First-principles data

Compound & Symmetry & Case & Functional & Remark & Result \\
\hline
Co8Ni & I4/mmm & neutral Co vacancy (next to 10 Co and 2 Ni), 27-atom cell, Co-rich & HSE06 hybrid DFT & doubtful: it includes the strain energy of another functional's geometry & ΔE$_{f}$ 1.34 eV \\
Zr2Ti2As4Te3Se & C2 & - & r2SCAN meta-GGA & - & density 6.798 g/cc; mean nearest-neighbour distance 2.730 angstrom; unit-cell edge length a 6.446 angstrom; unit cell dimension b 13.10 angstrom; unit-cell edge length c 6.448 angstrom; conventional unit-cell parameter β 111.1 degrees \\
triiron aluminide (Fe$_{3}$Al) & I4/mmm & substitutional Pb impurity at the Al site, substitution level 1/8 & r2SCAN meta-GGA & - & electronic density of states near the Fermi level (within about 0.4 eV) 0.680 states/eV per atom; spin polarization around the Fermi energy -46.01 %; net magnetic moment of the simulation cell (spin only) 56.83 Bohr magnetons; largest local spin magnetic moment μ$_{spin}$ 2.661 Bohr magnetons \\
hexagonal niobium diboride & - & - & rev-vdW-DF2 & - & electronic density of states near the Fermi level (within about 0.4 eV) 0.344 states/eV per atom \\
Au$_{7}$Al$_{3}$ & P6$_{3}$mc & substitutional Cd impurity at the Al site, substitution level 1/12 & optPBE-vdW & doubtful: it includes the strain energy of another functional's geometry & energy of substitution 0.79 eV \\
Co8NiAg & P3m1 & Pt substituting for Co (site 5 of 8), 12.5% Pt & PBEsol+DMFT & - & maximum PM-phase persistent d-shell moment 1.222 Bohr magnetons; max. instantaneous d moment 1.748 Bohr magnetons \\
NbWMoSe$_{6}$ & Cm & - & GFN1-xTB (tight binding) & - & electronic density of states near the Fermi level (within about 0.4 eV) 0.599 states/eV per atom \\
FeBi$_{2}$F$_{8}$ & C2/m & (010) surface, thickness t = 11.0 Å & r2SCAN meta-GGA & - & magnetic moment 0.36 μB/atom \\
HCoOCl & P6$_{3}$mc & (11-20) surface, thickness t = 6.6 Å & DFT (PBEsol) & - & electron affinity 5.31 eV \\
Al$_{3}$PAsSb & P3m1 & substitutional Si impurity at the As site (site 1 of 2), substitution level 1/8 & r2SCAN meta-GGA & - & unit-cell edge length a 4.067 angstrom; unit-cell edge length c 20.19 angstrom; mean distance between the dopant and its 4 nearest neighbours 2.410 angstrom; relative variation of the volume per atom -0.076 % \\
Ta$_{2}$V$_{6}$Pd & Immm & - & r2SCAN meta-GGA & - & density 9.888 g/cc; mean nearest-neighbour distance 2.600 angstrom; unit-cell edge length a 3.113 angstrom; unit cell dimension b 9.133 angstrom; unit-cell edge length c 9.145 angstrom; mean separation ⟨d⟩ between tantalum and its 8 closest neighbors 2.715 angstrom \\
magnesium metasilicate ilmenite & - & substitutional Fe impurity at the Si site, 7.14% Fe doping & r2SCAN meta-GGA & doubtful: the run may have ended in a false, metastable or unconverged electronic or spin state & unit-cell edge length a 4.751 angstrom; unit-cell edge length c 13.57 angstrom; mean distance between the dopant and its 6 nearest neighbours 1.916 angstrom; relative variation of the volume per atom 0.923 % \\
SrLa3LiMg & I4/mmm & - & r2SCAN meta-GGA & - & density 4.102 g/cc; mean nearest-neighbour distance 3.495 angstrom; unit-cell edge length a 5.615 angstrom; unit-cell edge length c 27.51 angstrom; mean separation ⟨d⟩ between magnesium and its 13 closest neighbors 3.616 angstrom; mean separation ⟨d⟩ between lithium and its 13 closest neighbors 3.616 angstrom \\
SrCa3Zn4O8 & Pm & - & r2SCAN meta-GGA & - & average volume per atom 12.5 A^3/atom \\
inverse Heusler Mn$_{2}$CoSb & - & - & DFT (PBEsol) & - & electronic density of states near the Fermi level (within about 0.4 eV) 0.802 states/eV per atom; spin polarization around the Fermi energy 73.45 %; largest local spin magnetic moment μ$_{spin}$ 2.949 Bohr magnetons \\
NiPt & P3m1 & (11-20) surface, thickness t = 5.3 Å & MEAM (force field) & - & γ$_{surf}$ 2.05 J/m2 \\
CaCu2O3 & Pmmn & Mg substituting for Ca, 1 in 8 & DFT (PBEsol) & - & electronic density of states near the Fermi level (within about 0.4 eV) 0.285 states/eV per atom \\
Be$_{17}$Hf$_{2}$ & R-3m & substitutional Ti impurity at the Hf site, substitution level 1/4 & r2SCAN+SOC & - & electronic density of states near the Fermi level (within about 0.4 eV) 0.158 states/eV per atom \\
SrPtGa3 & I4mm & Ag substituting for Pt, 1 in 5 & rev-vdW-DF2 & - & electronic density of states near the Fermi level (within about 0.4 eV) 0.419 states/eV per atom \\
YAuAgIn & F-43m & (110) surface, thickness t = 9.7 Å & TM & - & workfunction 3.88 eV \\
AgIn$_{5}$S$_{4}$Se$_{4}$ & P-42m & substitutional P impurity at the Se site, substitution level 1/8 & HSE06 hybrid DFT & doubtful: a missing or small moment may come from starting with too little spin, or none & computed maximum bandgap in the neighbourhood of the Fermi energy 0.694 eV; computed energy gap between occupied and unoccupied states 0.000 eV; net magnetic moment of the simulation cell (spin only) 0.000 Bohr magnetons; largest local spin magnetic moment μ$_{spin}$ 0.000 Bohr magnetons \\
Pb$_{2}$CdSeTe$_{2}$ & P3m1 & - & WC & doubtful: the gap is so narrow that the bands may be inverted & harmonic mean of the directional hole effective masses 0.747 m₀ \\
GeS$_{2}$O$_{8}$ & C2/m & substitutional F impurity at the O site (site 2 of 3), substitution level 1/24 & r2SCAN+D3(BJ) & - & unit-cell edge length a 9.176 angstrom; unit cell dimension b 7.011 angstrom; unit-cell edge length c 4.545 angstrom; average nearest-neighbor distance at the doped site 1.542 angstrom; relative variation of the volume per atom 4.727 % \\
Ca$_{3}$Pd$_{2}$Ag & P4/mmm & - & mBEEF & - & electronic density of states near the Fermi level (within about 0.4 eV) 0.382 states/eV per atom \\